Computed values

| compound | space group | system | method | remark | result |
|---|---|---|---|---|---|
| Pt5Cd | Cmmm, #65 | - | r²SCAN | doubtful: two programs disagree under PBEsol | optical constant k at λ = 589 nm 4.691; refractive index n (λ = 193 nm) 1.714 |
| Pd10SeS7 | P1, #1 | -2% strain applied along the [010] axis | GGA-PBEsol | - | electronic density of states near the Fermi level (within about 0.4 eV) 0.423 states/eV per atom; strain energy Es 1.896 meV per atom; longitudinal stress in uniaxial tension (+) or compression (−) -1.787 GPa |